Calculated properties

Compound  System  Method  Remark  Result
B/P co-doped amorphous silica (3 B and 2 P per 14 Si, Si28B6P4O75 supercell)  reaction B-O + H2O → B-OH + H-O of one molecule with one B-O bond, reacted state of one typical bond of 1.37 Å, first shell of 3 O around the attacked B and 1 B + 1 Si around the departing O, whose bond angle is 138°  r²SCAN+rVV10  the glass is a bond-switching model  attacked-B Bader charge 2.43 e; QTAIM charge of the leaving O atom -1.47 e; Bader effective charge of the O atom originating from the molecule -1.45 e; Bader charge on the transferred H atom 0.67 e
SiBCN glass (H atomic fraction 8%, model stoichiometry Si28B24N54C8H10)  reaction B-C + HF → B-F + H-C of one molecule with one B-C bond, at one 1.64 Å bond picked for a low product, with the attacked B bonded to 1 N and 2 C, and the leaving C to 2 B and 2 Si at angles of 91°, 117° and 121° to the bond, in the product  r²SCAN+rVV10  the glass is a bond-switching model; the molecule splits at another bond first  attacked-B Bader charge 2.17 e; QTAIM charge of the leaving C atom -2.02 e; Bader effective charge of the F atom originating from the molecule -0.86 e; Bader charge on the transferred H atom -0.01 e